Calculated properties

r2SCAN meta-GGA predicts that AuLa2CaSr [P4/mmm] has a product of resistivity and electron mean free path along the c direction of 26.29 10⁻¹⁶ Ω m².
GW (G₀W₀@r2SCAN) gives CdBeO2 [I-42d] (under 3 GPa pressure) a calculated minimum vertical band gap of 3.251 eV.
PET-OMat-S (machine-learned potential) predicts that GaIn2AlO6 [P-6m2] has a G_H of 80.10 GPa, an E_VRH of 208.3 GPa, a C11 of 268.1 GPa, a C12 of 134.0 GPa, a C13 of 121.1 GPa and a C33 of 274.4 GPa.
HISS gives HfNa2Li2Te4 [C222] (remark: doubtful) an average electron effective mass of 1.15 m_0.
PBEsol+D3(BJ) predicts that CdMg4SSe4 [Imm2] has an average electron effective mass of 0.18 m_0.
r2SCAN meta-GGA predicts that Rh5Zn [Cmmm] (remark: without LO-TO splitting) has a highest-frequency Γ mode without LO–TO splitting of 230 cm^-1.
r2SCAN meta-GGA predicts that Ca2SSe [R3m] (on the lattice of Sr2SSe) has a calculated minimum vertical band gap of 3.041 eV.
DFT (PBEsol) gives NbTiLa2Ge2 [P-4m2] (-1% biaxial strain parallel to (001)) (remark: without LO-TO splitting) a highest-frequency Γ mode without LO–TO splitting of 274 cm^-1.